Simulation summary

We ran rev-vdW-DF2 on an ordered monolayer of the phosphonic acid C11H26NO3P (R-PO(OH)2 → RPO3H* + H*, R = 11-aminoundecyl, H* on a surface anion) on pristine Cu2O(111) (4.84 molecules per square nanometre, with 3 in the computational cell) (remark: this kind of calculation missed its lab check; such tilts were far too large; a non-stoichiometric surface may be more stable; not every molecule is bonded to the surface; protons moved, so the layer isn't quite the equation's product; includes a rearrangement of the surface) and found that its mean θ_tilt (tail axis to surface normal) is 33.3 degrees.
We ran HSE06-D3(BJ)//r2SCAN+rVV10 on the etch step (*O)2(*S)SiF + HCl(g) → (*O)(*S)SiClF + *OH (HCl breaking the Si-O back bond; S in place of one of the site's O neighbours) on hydroxylated α-cristobalite SiO2(101) surface with a single-silanol density of 4.9 OH/nm² (1.63 nm^2 surface supercell) (remark: r2SCAN+rVV10 missed its lab check on barriers) and found that its barrier height measured from the adsorbed state is 1.48 eV, its transition state energy with respect to the separated reactants is 1.13 eV and its activation energy of the reverse reaction is 0.35 eV.